Calculated properties

A neutral missing iridium atom in hexagonal In9Ir2Sr (space group P6/mmm) (36-atom cell, from the pure elements) was studied in hybrid DFT (HSE06) (remark: doubtful: it includes the strain energy of another functional's geometry), where its E_form equals 1.6 eV.
A neutral tellurium interstitial in tetragonal BiLa2SbTe2 (space group P-4m2) (24-atom cell, from the pure elements) was studied in WC (remark: doubtful: it includes the strain energy of another functional's geometry), where its E_form equals 2.5 eV.
A neutral missing carbon atom (next to 5 Hf and 1 Zr) in tetragonal ZrHfCN (space group P4mm) (48-atom cell, from the pure elements) was studied in PET-OMat-S (machine-learned potential), where its E_form equals 2.0 eV.
A neutral gallium antisite on the zinc site in tetragonal GaZn2BaP (space group I4mm) (25-atom cell, from the pure elements) was studied in WC (remark: doubtful: it includes the strain energy of another functional's geometry), where its E_form equals 0.0 eV.
Within DFT (LDA), a neutral missing lanthanum atom in tetragonal Al3Zn5La2 (space group P-4m2) (40-atom cell, from the pure elements) (remark: doubtful: it includes the strain energy of another functional's geometry) is found to have an E_form of 4.2 eV.
Within DFT (LDA), a neutral missing mercury atom (next to 1 Se and 3 Te) in monoclinic Hg4Cd2Se3Te3 (space group Cm) (36-atom cell, from the pure elements) (remark: doubtful: it includes the strain energy of another functional's geometry) is found to have an E_form of 2.4 eV.
A neutral missing tellurium atom (site 2 of 5) in monoclinic Zn5CdSeTe5 (space group Cm) (36-atom cell, from the pure elements) was studied in DFT (PBEsol), where its E_form equals 2.5 eV.
Within DFT (PBEsol), a neutral Br vacancy (site 3 of 3) in Sr4BiBr5 (space group C2/m) (30-atom cell, from the pure elements) is found to have an E_form of 4.1 eV.
A neutral missing tin atom (12-fold site) in tetragonal Sn3Y2Sb (space group I41/amd) (24-atom cell, from the pure elements) was studied in DFT (PBEsol), where its E_form equals 1.8 eV.
Within DFT (PBEsol), a neutral Ga vacancy (site 3 of 4) in Ga6N5P (space group R3) (24-atom cell, from the pure elements) is found to have an E_form of 3.8 eV.
Within BEEF-vdW, a neutral Pd interstitial in CaPd4Al6 (space group P-6m2) (33-atom cell, from the pure elements) (remark: doubtful: it includes the strain energy of another functional's geometry) is found to have an E_form of 0.8 eV.
A neutral scandium antisite on the tantalum site in tetragonal TaScBa2O6 (space group P4/mmm) (40-atom cell, from the pure elements) was studied in hybrid DFT (HSE06) (remark: doubtful: it includes the strain energy of another functional's geometry), where its E_form equals 4.9 eV.